Calculated properties

Compound & Case & Functional & Remark & Insertion energy at the most favorable site (from the gas phase, negative when bound, median across 5 cells) [eV] \\
\hline
SiO2 (amorphous, Si:OH = 6:1, model formula Si36O75H6) & one He atom & rev-vdW-DF2 on r2SCAN+rVV10 geometries & not checked against measurements; the glass is a bond-switching model & -0.06 \\